DFT results

Cd3 Sn1 (No. 221) by r2SCAN+rVV10 => ρ 8.28 g/cc, decomposition energy (negative if stable) 82 meV per atom, energy of cohesion 1.78 eV atom⁻¹, total density of states (TDOS) at EF 0.42 per eV per atom
Ag1 La1 P4 S12 Sn2 (No. 1) by r2SCAN => net magnetization 0.00 Bohr magnetons per atom